Calculated properties

Calculations on DyCuZnSi2 (I-4m2) with r2SCAN yield an electrical resistivity at 300 K of 26.7 micro-ohm cm.

Calculations on tantalum niobium oxide (TaNb₂O₃) (P4/mmm) with r2SCAN yield an electrical resistivity at 300 K of 19.9 micro-ohm cm.

Calculations on the Mg-Pd-Au compound MgPd₄Au₃ (I4/mmm) with r2SCAN yield an electrical resistivity at 300 K of 4.1 micro-ohm cm.

Calculations on the Au-Be compound Au₄Be₃ (I4/mmm) with r2SCAN yield an electrical resistivity at 300 K of 10.8 micro-ohm cm.

With r2SCAN, we obtain for Ti4GeB4N (R3m) an electrical resistivity at 300 K of 22.7 micro-ohm cm.

Calculations on promethium bismuth iodide (Pm₂BiI₂) (R3̄m) with r2SCAN yield an electrical resistivity at 300 K of 51.4 micro-ohm cm.

Calculations on PtTe (R-3m) with PBEsol yield an electrical resistivity at 300 K of 12.3 micro-ohm cm.

With r2SCAN, we obtain for NiAs-type PtSn (P63/mmc) an electrical resistivity at 300 K of 7.6 micro-ohm cm.

Calculations on MgCoB4 (Pbam) with PBEsol yield an electrical resistivity at 300 K of 29.9 micro-ohm cm.

With PBEsol, we obtain for Sc₃SiSe₂ (Immm) an electrical resistivity at 300 K of 18.8 micro-ohm cm.

With r2SCAN, we obtain for the Ti-Nb-Bi compound TiNbBi₂ (P4mm) an electrical resistivity at 300 K of 17.0 micro-ohm cm.

With r2SCAN, we obtain for scandium nickel arsenide (ScNi₄As₂) (P4₂/mnm) an electrical resistivity at 300 K of 35.8 micro-ohm cm.

Calculations on dysprosium scandium antimonide (DyScSb₂) (R3̄m) with r2SCAN yield an electrical resistivity at 300 K of 19.1 micro-ohm cm.

With r2SCAN, we obtain for SrCo2Ga3Al6 (P6/mmm) an electrical resistivity at 300 K of 13.8 micro-ohm cm.

With r2SCAN, we obtain for the Li-Pd-Au compound Li₂PdAu (P4/mmm) an electrical resistivity at 300 K of 4.1 micro-ohm cm.

Calculations on scandium nitride (Sc₃N₂) (P3̄m1) with r2SCAN yield an electrical resistivity at 300 K of 20.8 micro-ohm cm.

Calculations on the Cu-Be-Al compound CuBe₄Al (F4̄3m) with PBEsol yield an electrical resistivity at 300 K of 9.8 micro-ohm cm.

Calculations on the Ni-Cu-Be-Zn compound Ni₅Cu₂Be₅Zn₂ (P4/mmm) with r2SCAN yield an electrical resistivity at 300 K of 6.3 micro-ohm cm.

With r2SCAN, we obtain for the Mg-Ag-Al compound MgAgAl (Cmcm) an electrical resistivity at 300 K of 14.9 micro-ohm cm.

With PBEsol, we obtain for the Sr-Cu-Au compound SrCu₉Au₄ (I4/mcm) an electrical resistivity at 300 K of 8.2 micro-ohm cm.

With r2SCAN, we obtain for the Lu-Cu-Zn-Al compound Lu₂Cu₃Zn₈Al₆ (R3̄m) an electrical resistivity at 300 K of 14.6 micro-ohm cm.

Calculations on the Rb-K-Ag-Au compound Rb₂KAg₉Au₆ (Cmmm) with r2SCAN yield an electrical resistivity at 300 K of 14.9 micro-ohm cm.

Calculations on ScTiNbB6 (P6mm) with r2SCAN yield an electrical resistivity at 300 K of 10.9 micro-ohm cm.

Calculations on the Sr-Co-Al compound SrCo₂Al₉ (P6/mmm) with PBEsol yield an electrical resistivity at 300 K of 13.0 micro-ohm cm.